Calculated properties

Q: What does r2SCAN ΔSCF on r2SCAN+rVV10 geometries give for a surface Ti atom (bonded to 3 O, and to 2 O of the adsorbate; 0.8 Å above the adsorbate-free surface's top heavy atom) beside intact adsorbed O2 on (111) face of TiN with a full O adlayer, one-third H-capped, occupying the positions of the missing next N layer (coverage 1.08 per nm²) (remark: its lab check passed, but had no case like this; an idealized termination; at best metastable, as a reacted form is lower; a bond of the surface opens)?
A: The core-level Ti 2p3/2 binding-energy shift (relative to the substrate's own line) is 1.35 eV, the initial-state part of the Ti 2p3/2 shift (relative to the substrate's own line) is 0.59 eV and the final-state (screening) part of the Ti 2p3/2 shift (relative to the substrate's own line) is 0.76 eV.